DFT results

rhombohedral Pb2HfTiO6 [R3m, #160] by GGA-PBE → average high-frequency dielectric constant 6.678
GaSe, free-standing 2D crystal by GGA-PBEsol → electron affinity 3.8 eV
ZrTiN2I2 [Pmm2], Se substituting for I (3-fold site), 1 in 8 by PBE+D3(BJ) → cell length a 3.559 Å, b-axis lattice constant 4.022 Å, unit-cell parameter c 9.145 Å, mean distance between the dopant and its 3 nearest neighbours 2.722 Å, relative change in volume per atom -1.314 %
trigonal TiPBr [P3m1, #156], free-standing 2D crystal, layer number N = 1 by r²SCAN+D3(BJ) (remark: doubtful) → electron affinity 4.2 eV
CuAu-type InGaAs2, neutral In vacancy defect, cell size N_atoms = 32 by GGA-PBE (remark: doubtful: the moment doesn't fit the electron count, so bands are partly filled on this k-mesh) → net magnetic moment of the simulation cell (spin only) 0.773 μB, largest single-site spin moment (m_max) 0.105 μB
orthorhombic Na2LiGaAs2 [Cmce, #64], (110) facet, 4.6 Å thick film by PBE0@PBE → ionization potential (IP) 4.6 eV
NbMoSe4 [Cm], sheet, 1 layer by PBE+D3(BJ) → mean nearest-neighbour distance 2.552 Å, out-of-plane distance between the outermost atoms 3.385 Å, cell length a 3.361 Å, b-axis lattice constant 5.822 Å
SrHfO3 [Pnma], (001) surface, 11.5 Å film by r²SCAN → mean nearest-neighbour distance 2.110 Å, slab thickness between the outermost nuclei 10.48 Å, smallest interatomic separation 1.925 Å
tetragonal SrPbHfTiO6 [I-4, #82] by HSEsol → calculated bandgap energy 3.8 eV
monoclinic GaAl4 [C2/m, #12], (001) facet, 12.1 Å thick film by GGA-PBEsol → surface energy per unit area 1.0 J/m²
rhombohedral AlInO3 [R32, #155] by GGA-PBEsol → average high-frequency dielectric constant 4.129, n∞ (orientational average) 2.032, birefringence (ne − no) -0.077
rhombohedral Pb8Se3STe4 [R-3m, #166] by MACE-MPA-0 (machine-learned potential) → bulk modulus B0 41 GPa